beta-HgS [F-43m], V substituting for Hg, 1 in 27
functional: DFT (PBEsol)
remark: doubtful: the moment doesn't fit the electron count, so bands are partly filled on this k-mesh
theoretical occupied-unoccupied gap: 0.000 eV

In3Ga3P2As4 [P3m1], point defect Cd_{In} (next to 4 P), 1 in 9
functional: DFT (PBEsol)
theoretical occupied-unoccupied gap: 0.000 eV

Na2Te3Mo3O16 [C2], point defect V_{O}^0 (site 6 of 8), 24-atom cell
functional: DD-RSH-CAM
theoretical occupied-unoccupied gap: 3.917 eV
total spin magnetic moment of the cell: 0.000 μ_B

GeSi2 [Amm2], neutral Si vacancy (site 4 of 4), 36-atom cell
functional: LAK
theoretical occupied-unoccupied gap: 0.075 eV